V4MoSi3 (I4/mcm); SevenNet-l3i5 (machine-learned potential); E_form -0.51 eV per atom
Pt6InGe (Fmmm); DFT (r2SCAN); E_form -0.17 eV per atom